* RuNi in R$\bar{3}$m, no. 166: SevenNet-l3i5 (machine-learned potential) formation enthalpy 0.2 eV per atom
* WMo$_{2}$ in Fmmm, no. 69, (010) facet, thickness t = 6.7 Å: GGA-PBE E$_{surf}$ 3.0 J/m^2